Calculated properties

A Hf atom (in Cl3Hf; bonded to 3 Cl, and to 3 O of the surface) of reacted HfCl4 (split into Cl3Hf (on O and Y) and Cl (on Y)) on hydroxylated (111) surface of bixbyite-type Y2O3 with a bridging OH coverage of 3.1 nm⁻² (coverage 0.52 per nm²) was studied in PBEsol ΔSCF on r2SCAN+rVV10 geometries (remark: its lab check passed, but had no case like this; its calibration, in a metal, may not carry over; other products may be lower; less sure for a transition metal in a compound), where its core-level Hf 4f7/2 binding energy (from the vacuum level of the adsorbate-free surface, calibrated to one measured line) equals 19.87 eV. CH3CH2SH on pristine TiC(100) (coverage 0.82 per nm², intact) was studied in r2SCAN+rVV10 (remark: at best metastable, as a reacted form is lower in r2SCAN+rVV10), where its deformation energy of the surface equals 0.05 eV, its deformation energy of the adsorbate equals 0.03 eV, its interaction energy of the deformed adsorbate and surface equals -0.91 eV and its nonlocal dispersion term of the adsorption energy equals -0.32 eV. The band of the antisymmetric C-H stretch of CH3 bonded to O (6 modes per cell) at the reacting site before the step O-Hf(OMe)3* + H2O → O-Hf(OH)(OMe)2* + MeOH (earlier: Hf(OMe)4 monomer binds at O-H and loses OMe as MeOH) on (101)-oriented alpha-cristobalite SiO2 with 4.9 Q3 Si-OH surface sites per nm² (1.6 nm² cell) was studied in rev-vdW-DF2, where its mean length of the stretching bonds equals 1.104 Å. Within PBE0-D3(BJ)/SMD//B3LYP-D4, Si-O bond breaking by H2O, with assistance from H3PO4, in the water-solvated Si(OSiH3)2Cl-OSiH3 cluster model of SiO2 (3 further explicit waters, etchant at 1 mol/L, associative path) (remark: this method missed its lab check; a structure keeps a stray imaginary mode) is found to have a Gibbs energy barrier at 25 °C (largest rise from the reactants or any minimum reached first) of 65.9 kJ/mol and a log10 of the Eyring rate per bond in s⁻¹ (25 °C, 1 mol/L of etchant) of 1.2. the reaction HfCpCl3(g) + 2 SiH3Cl(g) → HfSi(s) + 1/2 CpH(g) + SiCl2(g) + 5/4 C2H4(g) + 3 HCl(g) was studied in r2SCAN+rVV10//rev-vdW-DF2 (remark: this method missed its lab check, putting depositions too far uphill), where its electronic reaction energy equals 5.57 eV, its reaction free energy with each gas at 1 bar (200 °C) equals 3.82 eV, its reaction free energy with each gas at 1 bar (300 °C) equals 3.45 eV and its reaction free energy with each gas at 1 bar (400 °C) equals 3.08 eV. a single Mg adatom on Si(111), with one H on each top Si atom was studied in transition-state theory on HSE06//r2SCAN+rVV10 (remark: the same calculation in r2SCAN+rVV10 missed its lab check on barriers; the prefactor is assumed, and may be tenfold off; only a scale, as the barrier is under 3 kT), where its rate per path of hopping in the easiest direction (25 °C) equals 5.3e+12 s⁻¹, its rate per path of hopping in the easiest direction (100 °C) equals 6.9e+12 s⁻¹, its rate per path of hopping in the easiest direction (250 °C) equals 1e+13 s⁻¹ and its rate per path of hopping in the easiest direction (400 °C) equals 1.3e+13 s⁻¹. Within DFT (r2SCAN), an O atom (bonded to 1 Ga and 3 Zn; 2.82 Å from the defect) at an O vacancy holding two H (charge +2; as one H on metal and a hydroxyl; the missing O was bonded to 2 Ga and 1 Zn; nearest metals Ga at 1.7 Å, Zn at 2.0 Å, Ga at 2.9 Å, Zn at 3.0 Å and Ga at 3.3 Å) in amorphous gallium-zinc oxide (1:5 Ga:Zn) (remark: such values missed their lab check; a learned potential made the glass) is found to have a quadrupole coupling C_Q of ¹⁷O of -3.15 MHz and a field-gradient asymmetry η of 0.26. Within HSE06 at r2SCAN's lattice, Al on Hf's site next to N on O's site in HfO2 (Pca21) (charge +3, at a 3-fold site of O, C1 symmetry, local vibrational mode: the 2nd highest of 2, an asymmetric O-N-O stretch) (remark: its lab check passed, but had no case like this) is found to have a harmonic wavenumber of 1047 cm-1.